Calculated properties

rev-vdW-DF2 predicts that the SiH3Cl* → SiH2Cl* + H* step on CsCl-type RuSi(110) with Ru/Si termination and a CO precoverage of 6.2 nm⁻² (0.97 nm² cell) has a length of the breaking Si-H bond in the transition state of 3.25 Å, a ν‡ (magnitude of the imaginary frequency, fixed slab) of 406 cm⁻¹, a total net Bader charge of the adsorbed species in the TS geometry of -0.31 e and a change in forward activation energy on including zero-point energy of -0.05 eV.